Calculated properties

Q: What does DD-r2SCAN give for N on a lattice site in diamond-cubic Ge (μ$_{tot}$(q = 0) = 1 μB, μ$_{tot}$(q = -1) = 0 μB, q = 0 in a metastable atomic configuration) (remark: other motions may carry the capture; from an extrapolated curve; such barriers missed their lab check, and real ones can be far lower)?
A: The E$_{b}$ (Marcus), electron capture, q = 0 is 0.01 eV.

Task: estimate the optB88-vdW//rev-vdW-DF2 result for the reaction MoO2(CH3)Br* + H* → MoO2Br* + CH4* on Mo(111) (remark: the same calculation in rev-vdW-DF2 missed its lab check).
Answer: activation barrier from reactants adsorbed at infinite separation 0.87 eV

Task: estimate the B2GP-PLYP-D3(BJ)//ωB97X-D3(BJ) result for the gas-phase dissociative ionization e⁻ + SeCl(NMe2) → SeCl + NMe2⁺ + 2 e⁻ (remark: not checked against measurements; a ground state's spin is unsure; the ion is taken intact, though it has a lower isomer).
Answer: thermodynamic threshold energy at 0 K 11.17 eV

Q: What does r2SCAN give for a Ga atom (bonded to 4 O; 3.55 Å from the defect) at an O vacancy holding one H (charge +1; as H on metal; the missing O was bonded to 2 Ga and 1 Zn; nearest metals Ga at 1.8 Å, Zn at 1.9 Å, Ga at 2.6 Å, Ga at 2.7 Å and Ga at 3.7 Å) in amorphous In-Ga-Zn oxide (In:Ga:Zn = 2:1:1) (remark: not checked against measurements; a learned potential made the glass; without the cell's charged background, about 0.2 eV higher per unit of positive charge; with the core hole its sign may differ)?
A: The initial-state contribution to the Ga 1s binding energy shift from the average over Ga atoms in the defect-free film is -0.04 eV and the initial-state Ga 1s core-level shift (CLS) from the same atom's binding energy in the pristine structure is -0.02 eV.